isolated Mo adatom on Cu(111) with 25% Ta in the top layer by RPBE (remark: the same calculation in r2SCAN+rVV10 missed its lab check on metal adatoms; the adatom is metastable, as it's lower once it enters or rearranges the surface; the adatom is partly embedded, or the surface buckles under it; functionals disagree on its spin; the added element's arrangement is assumed) → Eb of the adatom relative to the free atom (negative = bound) -3.572 eV